MACE-MPA-0 (machine-learned potential) gives Ta2Co2GeSi (space group Pmc21) a lowest optical phonon at the zone centre (negative if imaginary) of 97.57 cm⁻¹.
hybrid DFT (HSE06) gives cubic Cr<sub>3</sub>Sn (space group Pm-3n, No. 223) a lowest optical phonon at the zone centre (negative if imaginary) of 89.55 cm⁻¹.
MACE-MPA-0 (machine-learned potential) gives orthorhombic AgAuGa<sub>8</sub> (space group C222, No. 21) (remark: doubtful: it relaxed to a cell whose proportions differ from the given one's by over 8%) a lowest optical phonon at the zone centre (negative if imaginary) of 20.47 cm⁻¹.
DFT (PBEsol) predicts that tetragonal ZnPbTe<sub>2</sub> (space group P4/mmm, No. 123) has a lowest optical phonon at the zone centre (negative if imaginary) of -73.61 cm⁻¹.
PET-OMat-S (machine-learned potential) gives tetragonal ZrRu<sub>2</sub>N (space group P4/nmm, No. 129) a lowest optical phonon at the zone centre (negative if imaginary) of 76.49 cm⁻¹.
DFT (PBEsol) gives tetragonal MgAg<sub>2</sub>SiSe<sub>4</sub> (space group I-42m, No. 121) a lowest optical phonon at the zone centre (negative if imaginary) of 33.56 cm⁻¹.
MACE-MPA-0 (machine-learned potential) gives tetragonal WVO<sub>4</sub> (space group I4<sub>1</sub>md, No. 109) (remark: doubtful: it relaxed to a cell whose proportions differ from the given one's by over 8%) a lowest optical phonon at the zone centre (negative if imaginary) of 114.7 cm⁻¹.
PET-MAD-S 1.6 (machine-learned potential) predicts that tetragonal HgCu<sub>5</sub> (space group P4/mmm, No. 123) has a lowest optical phonon at the zone centre (negative if imaginary) of 72.62 cm⁻¹.
DFT (PBEsol) gives monoclinic Na<sub>2</sub>ZnSnSSe<sub>3</sub> (space group Cm, No. 8) a lowest optical phonon at the zone centre (negative if imaginary) of 64.96 cm⁻¹.
SevenNet-0 (machine-learned potential) gives rhombohedral GeSi<sub>7</sub>C<sub>2</sub> (space group R3m, No. 160) a lowest optical phonon at the zone centre (negative if imaginary) of 74.47 cm⁻¹.
MACE-MPA-0 (machine-learned potential) predicts that LuSiNO2 (space group Imma) has a lowest optical phonon at the zone centre (negative if imaginary) of -94.33 cm⁻¹.
PET-OMat-S (machine-learned potential) predicts that GaAl3B2N6 (space group P3m1) has a lowest optical phonon at the zone centre (negative if imaginary) of 101.6 cm⁻¹.
BEEF-vdW gives InGa3As3Sb (space group P3m1) a lowest optical phonon at the zone centre (negative if imaginary) of 27.24 cm⁻¹.
DFT (r2SCAN) gives trigonal Fe<sub>2</sub>Al<sub>3</sub> (space group P-3m1, No. 164) (remark: not the ground state; doubtful) a lowest optical phonon at the zone centre (negative if imaginary) of 90.99 cm⁻¹.
EAM (force field) predicts that orthorhombic AgCu<sub>2</sub> (space group Cmcm, No. 63) has a lowest optical phonon at the zone centre (negative if imaginary) of 56.71 cm⁻¹.
vdW-DF2 gives rhombohedral CdHg<sub>2</sub>ZnTe<sub>4</sub> (space group R3m, No. 160) a lowest optical phonon at the zone centre (negative if imaginary) of 14.42 cm⁻¹.
DFT (PBEsol) gives monoclinic La<sub>6</sub>As<sub>2</sub>P<sub>3</sub>Te (space group C2/m, No. 12) a lowest optical phonon at the zone centre (negative if imaginary) of 61.12 cm⁻¹.
PET-OMat-S (machine-learned potential) gives rhombohedral Rb<sub>5</sub>LiSbAs (space group R3m, No. 160) a lowest optical phonon at the zone centre (negative if imaginary) of 33.15 cm⁻¹.
DFT (PBEsol) gives tetragonal USAs (space group P4/nmm, No. 129) a lowest optical phonon at the zone centre (negative if imaginary) of 74.74 cm⁻¹.
PET-OMat-S (machine-learned potential) gives rhombohedral Ti<sub>4</sub>SiC<sub>2</sub>N<sub>3</sub> (space group R3m, No. 160) a lowest optical phonon at the zone centre (negative if imaginary) of 126.3 cm⁻¹.
PET-OMat-S (machine-learned potential) gives tetragonal CuAl<sub>3</sub>As<sub>2</sub>S<sub>2</sub> (space group P-4m2, No. 115) a lowest optical phonon at the zone centre (negative if imaginary) of 72.83 cm⁻¹.
PET-OMat-S (machine-learned potential) predicts that tetragonal BeMnO<sub>2</sub> (space group I-42d, No. 122) (remark: not the ground state) has a lowest optical phonon at the zone centre (negative if imaginary) of 129.4 cm⁻¹.
PET-OMat-S (machine-learned potential) predicts that tetragonal YHf<sub>4</sub>Co<sub>5</sub> (space group P4/mmm, No. 123) has a lowest optical phonon at the zone centre (negative if imaginary) of 37.36 cm⁻¹.
PET-OMAD-S (machine-learned potential) predicts that rhombohedral ZnPbSSe (space group R3m, No. 160) has a lowest optical phonon at the zone centre (negative if imaginary) of 43.34 cm⁻¹.